Simulation summary

1. interstitial H in a-InGaZnO₄ at a reduced density of 5.53 g/cm³, mean over samples, E_F = E_CBM, vs. ½H₂: DFT-HSE06 (remark: a learned potential made the glass; not checked against measurements) formation energy at the most stable site (charge +1) -1.01 eV, formation energy at the most stable site (charge -1, counting only the hydride at -1) 0.45 eV
2. hydrogen interstitial (H_i) in amorphous In-Zn oxide with In:Zn = 1:2, sample #1 (156 atoms), Fermi level at the CBM, relative to ½H₂: HISS (remark: a learned potential made the glass; not checked against measurements) formation energy at the most stable site (charge +1) -0.70 eV, formation energy at the most stable site (charge -1, counting only the hydride at -1) 0.60 eV